Computed values

compound, system, theory, atomic spin population (Voronoi partitioning) [electrons]
silicon (Si), "Nᵢ, charge 0, spin 1/2, about Cs symmetry, nucleus: Si with 1 N at 1.77 Å and 3 Si at 2.33 to 2.46 Å, 3.01 Å from the atom with the most spin", PBEsol on HSE06 geometries, 0.016